Calculated properties

* GaSc2In2N5 in C2/m: PET-OMAD-S (machine-learned potential) bulk modulus 187 GPa
* Ca2LaTaSe6 in R-3: GAM bulk modulus 45 GPa